Computed values

Formula; Symmetry; Case; Method; Result
Ag3 Ge1 Pd12; P4/mmm, No. 123; Ge_{Pd}^0 (site 1 of 5), 32-atom supercell; r2SCAN; density of states within about 0.4 eV of the Fermi energy 0.754 states/eV per atom
TiNbZn4; F-43m; neutral Ti-on-Nb antisite, 24-atom cell; MS2; density of states within about 0.4 eV of the Fermi energy 0.983 states/eV per atom
Ag1 Cu1 Sn8; C222, No. 21; -; SOGGA; "density of states within about 0.4 eV of the Fermi energy 0.433 states/eV per atom; energy of mixing ΔE_mix (reference states: AgSn4 and CuSn4, both in space group Ccce) 0.160 meV atom⁻¹"
Au4 In2 Sb1; P2_1/m, No. 11; -; PBEsol; density of states within about 0.4 eV of the Fermi energy 0.402 states/eV per atom
V4AuC3; P63/mmc; -; MS-B86bl; density of states within about 0.4 eV of the Fermi energy 0.570 states/eV per atom
Co1 Cu2 Ni1; P3m1, No. 156; Ga_{Ni} (next to 3 Co, 3 Cu and 6 Ni), with 25% gallium; TASK; "density of states within about 0.4 eV of the Fermi energy 0.599 states/eV per atom; spin polarization near the Fermi level -54.43 %; total spin moment per cell 9.224 μB; highest spin moment of any atom 1.975 μB"
Au1 Ir2 Te4; Fd-3m, No. 227; Br_{Te}, site fraction 1/32; PBEsol; density of states within about 0.4 eV of the Fermi energy 0.359 states/eV per atom
As1 Cu1 Ge1 S1; R3m, No. 160; -; r2SCAN; density of states within about 0.4 eV of the Fermi energy 0.092 states/eV per atom
Al1 Ir1 V6; Pm-3, No. 200; Ir_{Al}^0, 32-atom supercell; LAK; density of states within about 0.4 eV of the Fermi energy 0.826 states/eV per atom
In3 Sn4; I4/mmm, No. 139; Ga_{In} (next to 8 In and 4 Sn), site fraction 1/15; HISS; density of states within about 0.4 eV of the Fermi energy 0.431 states/eV per atom
TiAl3; I4/mmm; La substituting for Ti (site 2 of 2), 25% La; LDA; density of states within about 0.4 eV of the Fermi energy 0.443 states/eV per atom
C1 Si7; Pm, No. 6; P_{Si} (site 5 of 7), with 3.57% phosphorus; HISS; density of states within about 0.4 eV of the Fermi energy 0.116 states/eV per atom